Computed values

According to r2SCAN, Y2Pt2In in Cmmm, No. 65 has a colour parameter L* of 76, a CIE 1976 a* coordinate of 2, a CIE 1976 b* coordinate of 6 and a CIE 1976 a,b chroma of 6.
According to r2SCAN, ThRuSi3 in I4mm has a colour parameter L* of 78, a CIE 1976 a* coordinate of 0.00, a CIE 1976 b* coordinate of 2 and a CIE 1976 a,b chroma of 2.
At the r2SCAN level, Nb6MoRh in I4/mmm, No. 139 shows a colour parameter L* of 83, a CIE 1976 a* coordinate of 1, a CIE 1976 b* coordinate of 4 and a CIE 1976 a,b chroma of 4.
At the r2SCAN level, Mo3SnN in Pm-3m, No. 221 shows a colour parameter L* of 83, a CIE 1976 a* coordinate of 5, a CIE 1976 b* coordinate of 2 and a CIE 1976 a,b chroma of 6.
At the r2SCAN level, YRuAsO in P4/nmm, No. 129 shows a colour parameter L* of 74, a CIE 1976 a* coordinate of -5, a CIE 1976 b* coordinate of 6 and a CIE 1976 a,b chroma of 8.
According to r2SCAN, TbRe2 in P63/mmc, No. 194 has a colour parameter L* of 82, a CIE 1976 a* coordinate of 0.00, a CIE 1976 b* coordinate of 5 and a CIE 1976 a,b chroma of 5.
According to r2SCAN, Zr4MnIr3 in I4/mmm has a colour parameter L* of 78, a CIE 1976 a* coordinate of 1, a CIE 1976 b* coordinate of 10 and a CIE 1976 a,b chroma of 10.
According to r2SCAN, MgPt2In3 in Pmc21, No. 26 has a colour parameter L* of 82, a CIE 1976 a* coordinate of 0.00, a CIE 1976 b* coordinate of -1 and a CIE 1976 a,b chroma of 1.
According to r2SCAN, RbCuTiSe2S in Cmcm has a colour parameter L* of 63, a CIE 1976 a* coordinate of 9, a CIE 1976 b* coordinate of 11 and a CIE 1976 a,b chroma of 14.
According to r2SCAN, BaAg2Zn in R-3m, No. 166 has a colour parameter L* of 85, a CIE 1976 a* coordinate of 1, a CIE 1976 b* coordinate of 5 and a CIE 1976 a,b chroma of 5.
At the r2SCAN level, LaYGaAl in F-43m, No. 216 shows a colour parameter L* of 83, a CIE 1976 a* coordinate of 1, a CIE 1976 b* coordinate of 0.00 and a CIE 1976 a,b chroma of 1.
At the r2SCAN level, Mo4GaGeC2 in P-6m2 shows a colour parameter L* of 78, a CIE 1976 a* coordinate of 7, a CIE 1976 b* coordinate of 6 and a CIE 1976 a,b chroma of 9.